{"formula": "W on the Si site at the (011) twin boundary in C54 TiSi₂", "case": "Γ = 1/1.13 atoms/nm², orthorhombic axes labelled so that a < b < c", "xc": "RPBE", "remark": "not checked against measurements", "minimum segregation energy over all sites, relative to a substitutional site in bulk TiSi₂ (negative if bound) [eV]": -0.32}